hcp Rh (P63/mmc), +0.8% uniaxial strain along [11-20] by PBE -> lowest optical phonon frequency at Γ (imaginary shown as negative) 148.6 cm^-1
TiZr2S3Se3 (P3m1, trigonal) by MACE-MPA-0+D3(BJ) (machine-learned potential) -> lowest optical phonon frequency at Γ (imaginary shown as negative) 18.49 cm^-1
MoW3S8 (R3m), -1.5% biaxial strain in the (0001) plane by PBE+D3(BJ) -> lowest optical phonon frequency at Γ (imaginary shown as negative) 135.4 cm^-1, average ε∞ 11.90, zero-frequency electronic refractive index (directional average) 3.449
BAlAsSb (Pmm2) by PET-MAD-S 1.6 (machine-learned potential) -> lowest optical phonon frequency at Γ (imaginary shown as negative) 114.2 cm^-1
TiO2(B), at 6 GPa by PET-OMat-S (machine-learned potential) -> lowest optical phonon frequency at Γ (imaginary shown as negative) 120.5 cm^-1
Zn6CdO7 (Imm2, orthorhombic) by MACE-MPA-0 (machine-learned potential) -> lowest optical phonon frequency at Γ (imaginary shown as negative) 47.08 cm^-1
ZnSiN2 (P3m1, trigonal), +3.6% biaxial strain in the (0001) plane, other dimensions held by LDA -> lowest optical phonon frequency at Γ (imaginary shown as negative) 168.7 cm^-1
Fe2CoPtNi4 (Pmmm) by PET-OMat-S (machine-learned potential) -> lowest optical phonon frequency at Γ (imaginary shown as negative) 115.8 cm^-1